Computed values

crystal	space group	theory	volume [Å³/atom]
tetragonal Ir₅TaBaB₂	I4/mmm, No. 139	PBE	16.7